Crystal	Case	Functional	Remark	Segregation energy from a substitutional site in bulk NiSi (negative if bound) (most stable site) [eV]
Ni-site Ru at the (111) twin boundary in NiSi (MnP structure type)	area per solute atom of 1.14 nm²	RPBE	not checked against measurements	-0.24